Simulation summary

ZrTiO4 [P-4m2] by GGA-PBE -> lattice parameter a 3.516 angstrom, c-axis lattice parameter 5.273 angstrom, density 5.173 g/cm³, mean distance to the closest neighbouring atom 1.992 angstrom; vs measured: ZrTiO4 (orthorhombic, Pbcn): density = 5.15 g/cm³ (theoretical density from unit cell)
Hf₄Se₃S₅ [Cm], Cm-ordered, unlike-pair fraction 50% by PBE+D3(BJ) -> theoretical lowest direct bandgap 0.759 eV